- pristine amorphous HfO₂ surface, etch step ClF3(g) → ClF (near the surface, with no covalent bond to it) + F (on 1 Hf) + F (on 1 O) (ClF3 breaking its Cl-F bond), 1.19 nm² cell: r2SCAN+rVV10 (remark: not checked against measurements; one patch of a glass that a learned potential made) energy of reaction, separated reactants to product -2.34 eV
- bare RuAl (110) substrate, C atom (bonded to 2 H, O and C; one of 4 alike) of intact adsorbed Si(OEt)4, coverage 1.00 per nm²: PBEsol ΔSCF on r2SCAN+rVV10 geometries (remark: its lab check passed, but had no case like this; at best metastable, as a reacted form is lower) carbon 1s electron binding energy below the Fermi level after calibration against a single experimental peak 286.07 eV
- clean Mo(110) surface, reaction MoOCl4 → MoOCl3* + Cl* at a full inhibitor layer of (dimethylamino)trimethylsilane (bound by SiMe3(NMe2) → SiC5H14N* + ½ H2; 2.0 per nm²), 1.54 nm² cell, gas at 10 Pa: transition-state theory on rev-vdW-DF2//r2SCAN+rVV10 (remark: not checked against measurements; an upper limit; the inhibitors move aside, over an unknown barrier; with estimated vibrations) log10 of the site-normalised net rate (s⁻¹) at 250 °C, parallel reactions not considered 4.2, log10 of the site-normalised net rate (s⁻¹) at 400 °C, parallel reactions not considered 4.1, log10 of the site-normalised net rate (s⁻¹) at 550 °C, parallel reactions not considered 4.1
- gaseous CrO2H2, name: dihydridodioxochromium: binary-encounter-Bethe (BEB) theory on Hartree-Fock orbitals with an ωB97M-V threshold (remark: not checked against measurements; its ionization threshold is unsure; Hartree-Fock's electronic state may differ from DFT's) peak total electron-impact ionisation cross-section 6.28 Å², electron energy at the ionization cross section maximum 97 eV
- an isolated pair of neutral Mg and In atoms, lowest electronic state found, the interaction energy over the bare nuclei's repulsion: scalar-relativistic r2SCAN (remark: not checked against measurements) Coulomb screening factor for atoms 0.5 Å apart 0.0665, Coulomb screening factor for atoms 0.6 Å apart 0.0457, Coulomb screening factor for atoms 0.7 Å apart 0.0328, Coulomb screening factor for atoms 0.8 Å apart 0.0243, Coulomb screening factor for atoms 0.9 Å apart 0.0174, Coulomb screening factor for atoms 1 Å apart 0.0122
- methyl-terminated OSG (SiCOH) with Me/Si ≈ 0.67 (Si₂₇C₁₈O₄₅H₅₄ cell), reaction Si-CH3 + CH3OH → Si-OCH3 + CH4 of one molecule with one Si-CH3 bond, at one 1.83 Å bond picked for a low transition state, with the attacked Si bonded to 3 O and 1 C, and the leaving C to 3 H and 1 Si at angles of 111°, 111° and 111° to the bond: r2SCAN on r2SCAN+rVV10 geometries (remark: barely checked against measurements; the glass is a bond-switching model; probably about 0.2 eV too low, to judge by coupled cluster on molecules) reaction barrier measured from the free molecule and the empty glass 1.78 eV, activation energy Ea from the lowest-energy pre-reaction state at the bond 2.04 eV
- loss of one H atom from adsorbed CH₃CHO to the Rh(111) surface, leaving CH₃CO* and H*: harmonic transition-state theory on rev-vdW-DF2 (remark: this method missed its lab check on barriers; the saddle is mainly another motion than the bond's breaking) 200 °C forward rate constant, log10(k/s⁻¹) 11.5, 300 °C forward rate constant, log10(k/s⁻¹) 11.9, 400 °C forward rate constant, log10(k/s⁻¹) 12.2, lg(k_rev/s⁻¹) at 300 °C, site-normalised, unit coverages 4.4, log10 of the reactive uptake coefficient per gas-surface collision at T = 300 °C 0.0
- shorted metal-ferroelectric-metal structure of Pca2_1 Hf₀.₅Zr₀.₅O₂(001) with Mo(110) as top and bottom electrodes, 10 cation planes thick, ordered alloy, bcc Mo strained to fit the film, abrupt single-domain model, polarization counted from cubic fluorite: PBEsol on r2SCAN+rVV10 geometries (remark: not checked against measurements) E⊥ in the film (normal to the film plane, negative if opposing P) -0.8 MV/cm